Calculated properties

Formula & Symmetry & Case & Theory & Remark & Log10 of the equilibrium concentration per lattice site at 400 °C (stoichiometric crystal) & Log10 of the equilibrium concentration per lattice site at 400 °C (0.2 at.% excess Sc) & Log10 of the equilibrium concentration per lattice site at 400 °C (0.2 at.% excess Si) \\
\hline
orthorhombic ScSi & Cmcm, #63 & Sc self-interstitial (Sc_i), lowest-energy non-dumbbell interstitial found, in an open site & RPBE + dilute-defect thermodynamics with r²SCAN vibrations & not checked against measurements & -39.9 & -28.5 & -47.5 \\